Simulation summary

formula; space group; system; method; remark; result
spinel CuCr2Se4(111) surface; -; -; DFT (r2SCAN); -; surface energy σ 0.80 J/m²
Cu2CdSiSe4; I-42m; (001) surface; DFT (r2SCAN); on (001), next to Cu; "dissociation barrier of adsorbed CH4 (r2SCAN) 2.15 eV; energy barrier for dissociating gaseous CH4 on the surface (r²SCAN) 2.076 eV; E_TS for CH4 dissociation in r2SCAN 2.08 eV"